Computed values

optB88-vdW predicts that the CuGeP2(110) surface (I-42d) (thickness t = 5.6 Å) has a computed band gap of 0.00 eV. DFT-PBEsol predicts that the Cu2NiAsS4(100) surface (I-42m) (thickness t = 7.8 Å) has a computed band gap of 0.00 eV. DFT-HSE06 predicts that the FeRhPd(100) surface (P4/nmm) (thickness t = 5.4 Å) has a computed band gap of 0.00 eV. DFT-HSE06 predicts that SmOBr (P4/nmm) (remark: doubtful) has a computed band gap of 3.31 eV. HISS predicts that the (11-20) surface of Co2AgAl (P-6m2) (8.0 Å film) has a computed band gap of 0.00 eV. DFT-HSE06 gives Al3Ga3As2Sb4 (C222) a computed band gap of 0.00 eV. DFT-HSE06 gives the (100) surface of NiCu3 (I4/mmm) (8.9 Å film) a computed band gap of 0.00 eV. Experimentally, bulk Cu0.75Ni0.25 (alloy, Fm-3m) has a band gap of 0 eV (metallic, no gap). DFT-r2SCAN gives TaTiV3W (R3m) a computed band gap of 0.00 eV. DFT-HSE06 gives a (110)-oriented slab of Au2Al (thickness ≈ 10 Å) a computed band gap of 0.00 eV. HISS predicts that the (001) surface of Ti2W2C3 (C2/m) (15.4 Å film) has a computed band gap of 0.00 eV. DFT-HSE06 gives In4GaP2As3 (C2) a computed band gap of 0.92 eV. DFT-HSE06 predicts that MnIr3 (Pm-3m) has a computed band gap of 0.00 eV. DFT-HSE06 predicts that the Mg3Y3PtSi2(10-10) surface (P-62m) (thickness t = 6.2 Å) has a computed band gap of 0.00 eV. r2SCANh gives Cd2HgMgTe4 (P1) a computed band gap of 1.43 eV. DFT-HSE06 gives the Ag4Al7(001) surface (C2/m) (thickness t = 19.7 Å) a computed band gap of 0.00 eV. DFT-HSE06 gives the BaCa2Mg2In2(11-20) surface (R-3m) (thickness t = 5.1 Å) a computed band gap of 0.00 eV. DFT-HSE06 predicts that the SnBiSe3(010) surface (P21/m) (thickness t = 8.1 Å) has a computed band gap of 1.51 eV. DFT-HSE06 gives the Ti5Ni3(110) surface (P4/mmm) (thickness t = 8.4 Å) a computed band gap of 0.00 eV. WC predicts that the (11-20) surface of Ba2NiGe (R3m) (4.3 Å film) has a computed band gap of 0.00 eV. DFT (LDA) predicts that the Nb2CuAl3(10-10) surface (P63/mmc) (thickness t = 13.3 Å) has a computed band gap of 0.00 eV. DFT-HSE06 predicts that the Ca2Zr3O8(100) surface (C2/m) (thickness t = 15.7 Å) has a computed band gap of 4.61 eV. SG4 predicts that Sr3Hg2Sn2 (Immm) has a computed band gap of 0.00 eV. DFT-HSE06 predicts that the Ca3PbH2(110) surface (Cmcm) (thickness t = 13.9 Å) has a computed band gap of 0.35 eV. HISS gives Cd3Hg2S2Te3 (R3m) a computed band gap of 0.28 eV. DFT-HSE06 gives the GaAsO4(110) surface (C2221) (thickness t = 5.0 Å) a computed band gap of 5.57 eV. mBEEF gives the (100) surface of Ag2In3 (P4/mbm) (11.2 Å film) a computed band gap of 0.00 eV. GAM predicts that Cs2ZnSnTe3Se (Cm) has a computed band gap of 1.15 eV. HSE12s predicts that the (100) surface of Ti5In (Cmmm) (8.2 Å film) has a computed band gap of 0.00 eV. HSE12s gives the (010) surface of InGaNAs (Cm) (7.4 Å film) a computed band gap of 0.55 eV. DFT-r2SCAN predicts that a (100) film of TiFePt2 (about 8 Å thick ({110} on the underlying tetragonal axes), with Mn for the outermost Fe) (remark: doubtful) has a computed band gap of 0.00 eV. DFT-HSE06 predicts that the (001) surface of B19 MoRh (Pmma) (14.3 Å film) has a computed band gap of 0.00 eV. When bulk MoRh (phase not stated) is measured, the band gap is 0 eV (a metal, no gap). GAM predicts that ZrHf4Co (P4/mmm) has a computed band gap of 0.00 eV.